Compound & Space group & Case & Theory & Surface energy of the most stable (221) termination [J m⁻²] & Work function Φ of the (221) surface (lowest-energy termination) [eV] \\
\hline
Ti4GeSi7 & No. 2 & face: (2 2 1) & r2SCAN meta-GGA & 1.27 & 4.75 \\